Computed values

Crystal, Case, Theory, Remark, "log10 of the site-normalized backward rate constant in s⁻¹ at unit coverages, 300 °C"
reaction Co(EtCp)* → Co(cyclo[C(CHCH3)CHCHCHCH])* + H* on Co/Si-terminated CoSi2(110), -, harmonic transition-state theory on optB88-vdW//rev-vdW-DF2, the same calculation in rev-vdW-DF2 missed its lab check on barriers; the surface itself rearranges, 7.1
the reaction Rh(MeCp)(chd)* → Rh(MeCp)* + chd* on Rh(100), "chd: 1,3-cyclohexadiene", harmonic transition-state theory on optB88-vdW//rev-vdW-DF2, "the same calculation in rev-vdW-DF2 missed its lab check on barriers; a ligand is bound by another atom than usual; an adsorbate's ring lies on the surface, and has nearly left its metal; the path may rise further; only an estimate, as no saddle converged", -15.5